Computed values

We ran HSE06 hybrid DFT on tetragonal Ir-Pt-Sn compound IrPtSn4 (space group #123) (remark: doubtful) and found that its density of states N(E) averaged over approximately E_F ± 0.4 eV is 0.250 states/eV per atom. We ran DFT (PBEsol) on the Zr_La defect (next to 4 Ag, 6 La and 4 Mg) in monoclinic Mg-La-Ag compound Mg2La3Ag (space group #12) (1 in 12) and found that its density of states N(E) averaged over approximately E_F ± 0.4 eV is 1.051 states/eV per atom. We ran HSE12s on orthorhombic RuNiSi (ruthenium nickel silicide) (space group #62) and found that its density of states N(E) averaged over approximately E_F ± 0.4 eV is 0.505 states/eV per atom. We ran r2SCAN meta-GGA on orthorhombic Nb4VC2N3 (space group #38) and found that its density of states N(E) averaged over approximately E_F ± 0.4 eV is 0.493 states/eV per atom. We ran r2SCAN meta-GGA on the Cs_Ba defect in cubic Ba2HfMoO6 (barium hafnium molybdenum oxide) (space group #225) (1 in 8) and found that its density of states N(E) averaged over approximately E_F ± 0.4 eV is 0.277 states/eV per atom, its spin polarization ratio near the Fermi energy is 97.31 %, its net spin magnetic moment per cell is 7 Bohr magnetons and its maximum spin magnetic moment on a single atom is 1.088 Bohr magnetons. We ran MS-PBEl on the Sc_Y defect (site 1 of 3) in tetragonal Y-Ag compound Y5Ag (space group #123) (1 in 20) and found that its density of states N(E) averaged over approximately E_F ± 0.4 eV is 1.483 states/eV per atom. We ran r2SCAN meta-GGA on a neutral O vacancy (site 1 of 3) in BaNbP2O8 (space group C2/m) (36-atom cell) and found that its density of states N(E) averaged over approximately E_F ± 0.4 eV is 0.306 states/eV per atom. We ran HSE06 hybrid DFT on the neutral V_Zn defect (site 2 of 2) in tetragonal Hf-Cu-Zn compound Hf4CuZn3 (space group #123) (32-atom cell) and found that its density of states N(E) averaged over approximately E_F ± 0.4 eV is 0.603 states/eV per atom.